DFT results

Q: What does r²SCAN give for HgZn2CdSSe3 (Cm, no. 8) (under biaxial strain of -0.75% in the (001) plane)?
A: The lowest optical phonon frequency at Γ (imaginary shown as negative) is 23.36 cm-1.

Q: What does HSE06 give for MoIr (Amm2, no. 38)?
A: The theoretical Eg is 0.0 eV.
Experiment gives MoIr (Pmma) a band gap of 0 eV (a metal, no gap).

Q: What does HSE06+BSE give for LuF3 (lutetium(III) fluoride) (Pm-3m, no. 221) (Pm-3m starting model) (remark: doubtful)?
A: The Eb (lowest direct exciton) is 4.181 eV, the energy of the lowest optically active exciton is 5.071 eV and the refractive index at 589 nm including excitonic effects is 1.510.
Measurements on LuF3 (Pnma) find a refractive index of 1.525 (at 589 nm, only one index listed).

Q: What does MACE-MPA-0 (machine-learned potential) give for LaC2 (Fmmm)?
A: The highest zone-center phonon frequency of the computed cell is 1670 cm-1.

Q: What does r²SCAN give for Nb2B (R3m, no. 160)?
A: The near-Fermi-level density of states (DOS, window half-width ≈ 0.2 eV) is 0.669 states/eV per atom.

Q: What does LDA give for YRbO2 (R-3m, no. 166)?
A: The theoretical Eg is 0.7 eV.

Task: estimate the PBEsol result for Sc2SbBi (P63/mmc, no. 194).
Answer: volume per atom 26 Å^3/atom

Task: estimate the PBEsol result for BaZnIn3 (I4mm).
Answer: ρab (phonon-limited, 300 K) 15.59 μΩ-cm, c-axis electron-phonon resistivity at 300 K 26.38 μΩ-cm, electron-phonon coupling strength λ 0.394 and electron mean free path (EMFP) at 300 K 9.920 nm

Task: estimate the PET-OMAD-S (machine-learned potential) result for Mg4Bi2AsPO12 (Amm2).
Answer: volume per atom 13 Å^3/atom

Q: What does HSE06 give for CsNaLiLaI6 (R3, no. 146)?
A: The theoretical Eg is 4.4 eV.

Q: What does HSE06 give for YCo2GeAs (Fmm2, no. 42)?
A: The volume per atom is 16 Å^3/atom.

Q: What does PBEsol give for LiCu2Si (Fm-3m, no. 225) (pressure: 10 GPa)?
A: The elastic tensor component C44 is 133.0 GPa, the polycrystalline Poisson's ratio ν (Hill average) is 0.297, the polycrystalline longitudinal sound velocity is 6.500 km s⁻¹, the aggregate shear-wave velocity VS is 3.495 km s⁻¹ and the Debye temperature from elastic constants is 527.2 K.